S7 Se1 Sn3 Zr1 [P3m1, trigonal] by PET-MAD-S 1.6+D3(BJ) (machine-learned potential) => lowest optical phonon frequency at Γ (imaginary shown as negative) 19.28 cm⁻¹
S1 Se1 Te2 Zn4 [P3m1, trigonal] by DFT (PBEsol) => bulk modulus B 58 GPa
Mo2 Ni1 Rh1 [Pmmm, orthorhombic] by r2SCAN meta-GGA => average volume per atom 14 A^3/atom
Ag1 Y2 [P4/mmm, tetragonal] by HSE06 hybrid DFT => D(E) averaged from about 0.2 eV below to about 0.2 eV above EF 0.866 states/eV per atom
PbSn4S5 [R-3m] by r2SCAN meta-GGA => ρ_calc 5.610 g/cc, mean distance to the closest neighbouring atom 2.913 Å, unit cell dimension a 4.131 Å, c 50.61 Å, average S-site bond length (6 nearest neighbors) 2.922 Å; vs measured: PbSn4S5 (montesite): density = 5.66 g/cm³ (natural, massive; species status uncertain)
cesium (Cs) [R3̄m, rhombohedral] by DFT (PBEsol) => ρλ perpendicular to the c-axis 29.84 10⁻¹⁶ Ω m², c-axis resistivity–mean free path product 28.81 10⁻¹⁶ Ω m²
Al1 Bi1 Fe1 La1 O6 [R3, rhombohedral] by WC (remark: not the ground state) => net magnetic moment μ 0.5 μB/atom
Cu1 In1 [P6/mmm, hexagonal] by WC => D(E) averaged from about 0.2 eV below to about 0.2 eV above EF 0.341 states/eV per atom
Mo2 Ru1 Ti1 [I4/mmm, tetragonal] by DFT (PBEsol) => D(E) averaged from about 0.2 eV below to about 0.2 eV above EF 0.500 states/eV per atom, polycrystalline shear modulus in the Voigt-Reuss-Hill approximation 108.3 GPa, Young's modulus (Voigt–Reuss–Hill average) 283.9 GPa, single-crystal elastic constant C11 387.3 GPa, single-crystal elastic constant C12 213.0 GPa, single-crystal elastic constant C13 153.7 GPa
Li1 Mg1 Na1 Te2 [P3m1, trigonal] by HSE06 hybrid DFT => computed band gap 2.7 eV
Al1 In3 S2 Se4 [Cm, monoclinic] by r2SCAN meta-GGA (remark: without LO-TO splitting) => highest optical phonon frequency at Γ 472 cm⁻¹
Ba1 Pb2 S3 [P3̄m1, trigonal] by r2SCAN meta-GGA (remark: doubtful) => directionally averaged hole effective mass (harmonic mean) 0.333 mₑ
lead zirconate (PbZrO₃) [R3c, rhombohedral] by vdW-DF-C09 => computed band gap 2.8 eV
Al1 In1 La1 Y1 [F4̄3m, cubic], lattice fixed to that of LaYInZn by SCAN+rVV10 => computed band gap 0.0 eV
AuInTe2 [P1] by HSE06 hybrid DFT => computed band gap 1.6 eV
Ag1 Al1 Sr2 [Fm3̄m, cubic] by r2SCAN meta-GGA => E_form -0.1 eV per atom
Rb2ThPbSeS3 [Pm] by DFT (PBEsol) (remark: without LO-TO splitting) => highest optical phonon frequency at Γ 272 cm⁻¹
chalcopyrite CdSnSb₂ by r2SCAN meta-GGA => polycrystalline shear modulus in the Voigt-Reuss-Hill approximation 20.30 GPa, Young's modulus (Voigt–Reuss–Hill average) 52.60 GPa, single-crystal elastic constant C11 60.63 GPa, single-crystal elastic constant C12 33.92 GPa, single-crystal elastic constant C13 34.06 GPa, single-crystal elastic constant C33 60.28 GPa
Bi2 Br1 I1 Zn4 [I4̄, tetragonal] by HLE17 => directionally averaged hole effective mass (harmonic mean) 1.725 mₑ
SrPbFeBiO6 [F-43m], on the lattice of SrPbFeNbO6 by LDA+SOC => net magnetic moment μ 0.3 μB/atom
Ba1 Bi1 O6 Sr1 Ta1 [Cm, monoclinic] by SevenNet-0 (machine-learned potential) (remark: without LO-TO splitting) => highest optical phonon frequency at Γ 732 cm⁻¹
Al3 Cu1 Y3 Zn2 [P6̄2m, hexagonal] by MS0 => average volume per atom 20 A^3/atom
Cu1 Li1 Mg1 S4 Sn1 [I4̄, tetragonal], biaxial ε∥ = +1%, (001) plane by HSE06 hybrid DFT => average volume per atom 22 A^3/atom
Al1 Ir3 V2 [P4/mmm, tetragonal] by LAK => D(E) averaged from about 0.2 eV below to about 0.2 eV above EF 0.762 states/eV per atom